{"compound": "SnPbSSe", "space_group": "P2/m", "system": "uniaxial [100] strain of -1.5%, laterally clamped", "method": "GAM", "remark": "without LO-TO splitting", "highest zone-center phonon frequency [cm⁻¹]": 186}
{"compound": "Mg2STe", "space_group": "R3m", "method": "PBEsol", "shear modulus (Hill average) [GPa]": 14.36, "Young's modulus (Hill average) [GPa]": 38.86, "elastic constant C11 [GPa]": 68.19, "elastic constant C12 [GPa]": 32.98, "elastic constant C13 [GPa]": 29.67}
{"compound": "Mo4CoP", "space_group": "I422", "system": "on the lattice of Ta4CoP", "method": "r²SCAN", "calculated band gap [eV]": 0.0}
{"compound": "Sn2Au2Ni", "space_group": "P-6m2", "method": "r²SCAN", "density [g/cm³]": 11.96, "mean distance to the nearest neighbour [Å]": 2.676, "lattice constant a [Å]": 4.480, "lattice constant c [Å]": 5.512, "mean distance from the Au site to its 11 nearest neighbours [Å]": 2.901}